DFT results

DFT (r2SCAN) predicts that magnesium cadmium oxide (Mg2CdO3) in Immm, No. 71 (+3% biaxial strain in the (001) plane) has a computed direct band gap of 2.948 eV.